Formula & Theory & Result \\
\hline
RuH(PF$_3$)$_4$ + H$_2$O abstraction channel of the gas-phase RuH$_2$(PF$_3$)$_4$ + OH reaction & ωB97X-D3(BJ) & reacting Ru-H bond length in reactant 1 1.63 angstrom; Mayer bond order of the reacting Ru-H bond in the first reactant 0.80; net charge on the Ru atom in reactant 1 by Hirshfeld partitioning -0.03 e \\
the gas-phase ligand exchange RuHCl3 + AlH3 → RuH2Cl2 + AlH2Cl & ωB97X-D3(BJ) & Ru-H bond length in the first product (bond formed by the reaction) 1.54 angstrom; BO_Mayer(Ru–H) of the new bond in product 1 0.95; Hirshfeld charge q(Ru) in the first product 0.44 e; newly formed Al–Cl bond distance in product 2 2.10 angstrom; Mayer bond order (MBO) of the newly formed Al–Cl bond in the second product 1.18; Hirshfeld partial charge q(Al) in the second product 0.52 e \\